Computed values

compound  case  method  mean distance to the nearest neighbour [Å]  height between the outermost atoms [Å]  distance from a replaced site to the nearest atom of the rest of the film [Å]
Ag3Sn  (100)-cut slab, ~9 Å thick ({11-20} of the parent hexagonal lattice), outermost Ag replaced by Pd  GGA-PBEsol  2.691  7.603  2.513